First-principles data

At the r2SCAN meta-GGA level, the (100) surface of La3Ni2Ge2 in Immm (8.5 Å film) shows a density of states N(E) averaged over approximately EF ± 0.2 eV of 0.846 states/eV per atom.

At the MACE-MPA-0 (machine-learned potential) level, a neutral missing Au atom (site 2 of 7) in Au11PtSr in P-1 (26 atoms per supercell, pure elements as reference) shows an E_f of 0.6 eV.

According to PBEsol+D3(BJ), a Zn-on-Al substitution in AlGa3P2As2 in P-4m2 (sublattice concentration 1/4) (remark: doubtful: it includes the strain energy of another functional's geometry) has a substitution energy E_sub of 1.4 eV.

At the HSE06 hybrid DFT level, a neutral Ga-on-C antisite in GaTi4C2 in Cmcm (supercell size: 42 atoms) shows a density of states N(E) averaged over approximately EF ± 0.4 eV of 0.366 states/eV per atom.

At the r2SCAN+SOC level, the AlWTi2(110) surface in Fm-3m (11.1 Å thick) shows a work function of 4.5 eV.

At the r2SCAN+D3(BJ) level, HfTe3 in P2_1/m shows a density of states N(E) averaged over approximately EF ± 0.4 eV of 0.295 states/eV per atom, a Hill shear modulus of 20.05 GPa, a Young's modulus (Voigt–Reuss–Hill average) of 50.97 GPa and a ν_VRH of 0.271.

According to GGA-PBEsol, the (001) surface of GaAl4N5 in Immm (21.7 Å film) has a surface formation energy of 3.3 J/m².

According to PBEsol+DMFT, Cu3CaO4 in Cmmm has a maximum dynamically screened moment of a d shell in the paramagnetic state of 0.475 Bohr magnetons and a largest equal-time local magnetic moment of any d shell of 0.912 Bohr magnetons.